BEEF-vdW gives Ge substituting for Ga in MnAu2Ga (space group Fm-3m) (1 in 8) a substitutional energy of 0.5 eV.
PBEsol predicts that P substituting for N in Y5N (space group R-3m) (1 in 4) has a substitutional energy of 1.1 eV.
r2SCAN gives Ir substituting for Rh in Rh2CuGe (space group Fm-3m) (1 in 16) a substitutional energy of 0.6 eV.
PET-OMAD-S (machine-learned potential) predicts that the As(P) defect (next to 3 Hf, 1 Sc and 2 Y) in monoclinic YScHf₂P₄ (space group P2/m) (1 of 16 replaced) has a substitutional energy of 0.5 eV.
PBEsol gives Pd substituting for Ir in Hf2IrAl3 (space group P63/mmc) (1 in 6) a substitutional energy of 0.4 eV.
HSE06 gives the P(O) defect (site 3 of 4) in h-yttrium indium oxide (1 of 18 replaced) a substitutional energy of 7.2 eV.
r2SCAN+SOC predicts that the In(Mg) defect in hexagonal MgLaSn (space group P6₃/mmc) (1 of 12 replaced) has a substitutional energy of 0.1 eV.
PBEsol gives the Ca(In) defect in indium arsenide (1 of 16 replaced) (remark: doubtful) a substitutional energy of -0.2 eV.
LDA predicts that the Ga(Zn) defect (6-fold site) in rhombohedral Cu₂ZnO₄ (space group R3m) (1 of 4 replaced) (remark: doubtful: it includes the strain energy of another functional's geometry) has a substitutional energy of -2.1 eV.
TM gives Si substituting for N (next to 1 Al and 3 Ga) in InGa5Al2N8 (space group P-4m2) (1 in 16) (remark: doubtful: it includes the strain energy of another functional's geometry) a substitutional energy of 5.1 eV.
HSE06+D3(BJ) gives the Al(Ga) defect (site 4 of 5) in monoclinic ordered In₀.₃₇₅Ga₀.₆₂₅Se₀.₇₅S₀.₂₅ (space group Pm) (1 of 10 replaced) (remark: doubtful: it includes the strain energy of another functional's geometry) a substitutional energy of -0.4 eV.
MS1 gives the Sc(Ga) defect (site 2 of 2) in monoclinic SrGa₄O₇ (space group C2/c) (1 of 8 replaced) (remark: doubtful: it includes the strain energy of another functional's geometry) a substitutional energy of -3.4 eV.
r2SCAN predicts that the Sc(Ti) defect (site 2 of 3) in monoclinic MgTi₅Ni₆ (space group C2/m) (1 of 10 replaced) has a substitutional energy of -0.1 eV.
rMS-RPBEl predicts that the Hf(Sc) defect in trigonal Sc₃Pd₂In₄ (space group P3) (1 of 9 replaced) (remark: doubtful: it includes the strain energy of another functional's geometry) has a substitutional energy of 0.8 eV.
PBEsol predicts that the Sr(La) defect in orthorhombic lanthanum cuprate (1 of 8 replaced) has a substitutional energy of 2.0 eV.
r2SCAN+rVV10 gives the Pd(Co) defect in tetragonal Sc₂RuCo (space group P4/mmm) (1 of 8 replaced) a substitutional energy of -1.6 eV.
r2SCAN+SOC predicts that the Ta(Y) defect in trigonal YPtSn (space group P31m) (1 of 9 replaced) (remark: doubtful: it includes the strain energy of another functional's geometry) has a substitutional energy of 2.8 eV.
LDA predicts that the Ir(Co) defect in tetragonal CoPtNi₂Al₄ (space group P4mm) (1 of 4 replaced) (remark: doubtful: it includes the strain energy of another functional's geometry) has a substitutional energy of -0.6 eV.
r2SCAN gives the Co(Al) defect in tetragonal Sc₆Al₂CN (space group I4/mmm) (1 of 6 replaced) a substitutional energy of 2.1 eV.
SOGGA11 gives the N(O) defect (6-fold site) in orthorhombic BaTi₂Nb₂O₆ (space group Cmmm) (1 of 18 replaced) (remark: doubtful: it includes the strain energy of another functional's geometry) a substitutional energy of 3.0 eV.
SCAN+rVV10 gives the Au(Pt) defect (next to 1 Al, 7 Pt and 4 Zn) in orthorhombic Pt₅Zn₂Al (space group Pbam) (1 of 20 replaced) (remark: doubtful: it includes the strain energy of another functional's geometry) a substitutional energy of 0.4 eV.
SCAN+rVV10 gives the Nb(Ta) defect in cubic Ta₃Al (space group Pm3̄n) (1 of 24 replaced) (remark: doubtful: it includes the strain energy of another functional's geometry) a substitutional energy of -0.1 eV.
HSE06 predicts that Au substituting for Ag (next to 11 Ag and 1 Al) in Ag6Al (space group C2/m) (1 in 24) has a substitutional energy of -0.2 eV.
r2SCAN+rVV10 gives the Ru(Nb) defect in Cu3Au-type NbIr₃ (1 of 8 replaced) a substitutional energy of 3.5 eV.
HSE06 gives Ti substituting for Ni in NiTa2O6 (space group P42/mnm) (1 in 4) (remark: doubtful: it includes the strain energy of another functional's geometry) a substitutional energy of -2.2 eV.
PBEsol predicts that Sn substituting for Si in SrRhCoSi2 (space group I-4m2) (1 in 10) has a substitutional energy of 1.1 eV.
BEEF-vdW predicts that the Cd(In) defect (next to 3 Cu, 3 In and 8 Ni) in trigonal Ni₅Cu₃In₄ (space group P3m1) (1 of 12 replaced) (remark: doubtful: it includes the strain energy of another functional's geometry) has a substitutional energy of 0.3 eV.
optB88-vdW gives the Au(Co) defect (next to 5 Hf and 2 Zr) in orthorhombic ordered Hf₁.₅Zr₀.₅Co (space group Pmc2₁) (1 of 8 replaced) (remark: doubtful: it includes the strain energy of another functional's geometry) a substitutional energy of 0.2 eV.
vdW-DF3-opt2 predicts that the Ge(Si) defect (site 2 of 5) in monoclinic ordered Sn₀.₂Si₀.₈ (space group Cm) (1 of 24 replaced) (remark: doubtful: it includes the strain energy of another functional's geometry) has a substitutional energy of 0.0 eV.
HSE06 predicts that the K(Sr) defect (9-fold site) in orthorhombic Sr₅Ag₂Zn (space group Fmmm) (1 of 20 replaced) has a substitutional energy of 0.7 eV.
PBEsol gives Au substituting for Hg in Hg3AsS4Br (space group P63mc) (1 in 12) (remark: doubtful) a substitutional energy of 1.3 eV.
MS-B86bl predicts that the Sn(In) defect in rhombohedral La₃Ir₈In (space group R3m) (1 of 4 replaced) (remark: doubtful: it includes the strain energy of another functional's geometry) has a substitutional energy of 0.1 eV.